Simulation summary

Within DD-PBE0 on HSE06 geometries, an interstitial hydrogen atom neighboring zinc on the aluminum site in wurtzite aluminum nitride (charge +1, spin 1/2, about Cs symmetry, nucleus: Al with 4 N at 1.87 to 1.90 Å, 1.9 Å from the atom with the most spin, mean of 2 alike) (remark: the isotropic part lacks core polarization) is found to have a ²⁷Al isotropic hyperfine coupling constant of -22.8 MHz and an axial part b of the aluminum-27 hyperfine interaction (A∥ = A_iso + 2b) of 0.84 MHz.
Within HSE06 on r2SCAN+rVV10 geometries, rs-GaN with 8.33 cation% Be and 8.33 cation% Ti (stress-free, one quasi-random Ga40Be4Ti4N48 cell) (remark: the same calculation in r2SCAN+rVV10 missed its lab check) is found to have a relative energy (wurtzite phase = 0) of 795.4 meV per formula unit.